Simulation summary

According to PBE, a sheet of 3R-MoSe2 (R3m) (3 layers) (remark: doubtful) has an EA of 4.1 eV. At the PBE level, a (001)-oriented surface of HfPdSi (Pnma) (15.2 Å slab) shows a mean NN distance of 2.576 Å, a film thickness measured between the outermost atomic centers of 13.79 Å and a shortest interatomic distance of 2.470 Å. At the PBEsol level, C_i^× in N6NbTa5 (Pm) (calculated in a cell of 24 atoms) shows an electronic DOS in a window of about ±0.4 eV centered on the Fermi energy of 0.154 states/eV per atom. According to PBEsol, a (001)-oriented surface of Pt2Mo-type Ni2V (15.0 Å slab) has an E_vac − E_F of 5.0 eV. According to LDA, a two-dimensional (2D) nanosheet of HfSSe (P3m1) (3L) (remark: doubtful) has an EA of 5.6 eV. According to SCAN, Co2SnV (Fm-3m) has a magnetization M of 0.8 μB/atom. Measurements on it find a saturation moment per atom of 0.3 μB (L2_1). At the HSEsol level, a two-dimensional (2D) nanosheet of BiSbSe3 shows a theoretical widest DOS gap near the Fermi level E_F of 1.153 eV and a theoretical E_gap (HOMO-LUMO) of 1.153 eV. At the PBE level, a (10-10)-oriented surface of CoGe2 (P-3m1) (7.9 Å slab) shows a theoretical VBM–CBM gap of 0.0 eV. Experiment gives bulk CoGe2 (phase not stated) a band gap of 0 eV (metallic, no gap).